Computed values

When Cl⁻ production by DEA to gas-phase ZrClBr3 with ZrBr3 as the neutral fragment is calculated with B2GP-PLYP-D3(BJ)//ωB97X-D3(BJ) (remark: not checked against measurements), the E_th (thermochemical, 0 K) is 1.44 eV.